Simulation summary

- Th6Mn23-type Fe23Y6 [Fm-3m]: Meep, on r2SCAN polarization extinction ratio (PER) of the wire grid at 248 nm 21.2 dB, wire-grid polarizer transmittance at 248 nm 44 %
- FeLa2O6Zn [R-3], gap: own, wavelength: 248, period: 100, width: 30, height: 150: Meep, on r2SCAN with the gap of VASP's r2SCAN polarization extinction ratio (PER) of the wire grid at 248 nm 12.2 dB, wire-grid polarizer transmittance at 248 nm 60 %
- MnZn2 [I41/amd]: Meep, on r2SCAN polarization extinction ratio (PER) of the wire grid at 248 nm 27.3 dB, wire-grid polarizer transmittance at 248 nm 47 %
- HfScSn [P4/nmm]: Meep, on r2SCAN polarization extinction ratio (PER) of the wire grid at 248 nm 32.8 dB, wire-grid polarizer transmittance at 248 nm 44 %
- CuMgInTe3 [C2221], gap: HSE06, wavelength: 248, period: 100, width: 30, height: 225: an index that was given by hand (remark: with an index that was given by hand) polarization extinction ratio (PER) of the wire grid at 248 nm 61.0 dB, wire-grid polarizer transmittance at 248 nm 26 %, thin-film refractive index (n) at λ = 248 nm 2.83, optical constant k of the film at 248 nm 1.41
- FeB-type CuLa: Meep, on r2SCAN polarization extinction ratio (PER) of the wire grid at 248 nm 19.7 dB, wire-grid polarizer transmittance at 248 nm 45 %
- BiCaTl2 [P4/mmm]: Meep, on r2SCAN+rVV10 polarization extinction ratio (PER) of the wire grid at 248 nm 19.6 dB, wire-grid polarizer transmittance at 248 nm 44 %
- Tl2SnTe5 [I4/mcm]: Meep, on r2SCAN+rVV10 polarization extinction ratio (PER) of the wire grid at 248 nm 25.4 dB, wire-grid polarizer transmittance at 248 nm 50 %